DFT results

DFT-r2SCAN predicts that Bi₂MgSnSeS₄ (space group No. 156) has a calculated band-gap energy of 1.12 eV.
Boltzmann equation in the hybrid HSE06 gives the aluminum nitride AlN (space group No. 216) (temperature: 300, grain: 20) an average κL at 300 K (HSE06, BTE) of 313.63 W/m-K, a HSE06 Boltzmann-transport lattice thermal conductivity κl along the poorest-conducting direction at 300 K of 313.63 W/m-K, a ratio of maximum to minimum directional lattice thermal conductivity at 300 K from the Boltzmann transport equation with HSE06 of 1.00, an average phonon linewidth as a percentage of frequency at 300 K from a BTE calculation at the HSE06 level of 0.18 %, a ratio of coherences' conductivity κC to total lattice thermal conductivity at 300 K (Boltzmann equation, HSE06) of 0.57 % and a κl,avg (HSE06, T = 300 K, grain size 20 nm) of 39.9 W/m-K. Experimentally, AlN (P63mc) has a thermal conductivity of 260 W/(m K) (substrate ceramic).
DFT-r2SCAN gives the sodium barium tantalum oxide Na₃BaTa₄O₁₂ (space group No. 204) a room-temperature resistivity of 29.5 μΩ-cm.
Meep, on r2SCAN+rVV10 with the gap of HSE06 gives Li3AgPb2Te4 (space group P3m1) a wire-grid polarisation extinction ratio for 365 nm light of 64.3 dB and a wire-grid polarizer transmittance at 365 nm of 57 %.
DFT-PBEsol predicts that a (0001)-oriented shandite-type Ni₃In₂Se₂ surface (non-spin-polarized) has an E_vac − EF of 4.56 eV.
r2SCAN+U predicts that FeTi3Nb2O12 (space group Cmmm) has an E_f of -2.98 eV per atom.
DFT-r2SCAN gives the potassium sodium phosphide K₂NaP (space group No. 160) a net magnetic moment μ of 0.00 μB per atom.
DFT-r2SCAN predicts that ScAsS (space group No. 156) has an E_f of -1.45 eV per atom.
r2SCAN+D4 predicts that the platinum telluride PtTe (space group No. 164) has an E_f of -0.36 eV per atom.
DFT-r2SCAN gives a (101̄0)-oriented Li₂MgCrRe₂B₆P₁₂ surface (space group No. 157) (non-spin-polarized) a γ_surf of 2.10 J/m^2.
r2SCAN+rVV10, for the best-conducting or the mean polarisation predicts that the bismuth telluride Bi₁₇Te₂ (space group No. 166) (remark: above a zero of ε1 at 0.52 eV that is too damped to count) has a lowest plasmon energy for the most conductive or the average polarisation of 13.83 eV.
DFT-r2SCAN predicts that the yttrium iron boride YFeB₂ (space group No. 62) has a net magnetic moment μ of 0.00 μB per atom.
Meep, on r2SCAN gives the vanadium tungsten boride VW₂B₆ (space group No. 166) (gap: HSE06, wavelength: 248, period: 100, width: 30, height: 150) a wire-grid polarisation extinction ratio for 248 nm light of 40.2 dB and a wire-grid polarizer transmittance at 248 nm of 42 %.
DFT-r2SCAN predicts that TlSn2Br5 (space group I4/mcm) has an average volume per atom of 32.4 A^3/atom.
r2SCAN+U+rVV10 gives the nickel chromium oxide Ni₆CrO₈ (space group No. 65) a calculated band-gap energy of 0.61 eV.
DFT-r2SCAN predicts that antifluorite Na₂O has a theoretical density of 2.48 g/cm3, a decomposition energy (negative if stable) of -383 meV atom⁻¹ and a cohesion energy of 3.02 eV per atom. As measured, it has a density of 2.395 g/cm³ and a cohesive energy of 210.8 kcal/mol (atomization energy per formula unit).